Computed values

crystal  system  method  remark  quadrupole coupling C_Q of ⁷¹Ga [MHz]  field-gradient asymmetry η
amorphous InGaZnO4 with a low mass density of 5.53 g cm⁻³  Ga atom (bonded to 4 O; 3.36 Å from the defect) at an O vacancy (charge +2; the missing O was bonded to 1 In and 3 Zn; nearest metals Zn at 2.1 Å, In at 2.2 Å, Zn at 2.7 Å, Zn at 2.8 Å and Ga at 3.3 Å)  r2SCAN meta-GGA  such values missed their lab check; a learned potential made the glass; the sign means little, as η is near 1  -19.0  0.98